| Crystal | Space group | System | Method | Remark | Average bond length change upon relaxation from the ideal cut [%] | Maximum internuclear distance across the wire [angstrom] |
|---|---|---|---|---|---|---|
| Si<sub>2</sub>Zr | Cmcm | isolated [001] nanowire with a diameter of 1.56 nm, made, wire stoichiometry Zr<sub>14</sub>Si<sub>28</sub>, 42 atoms in the 1D unit cell | r2SCAN meta-GGA | partly reconstructed from the ideal cut | -0.4 | 14.6 |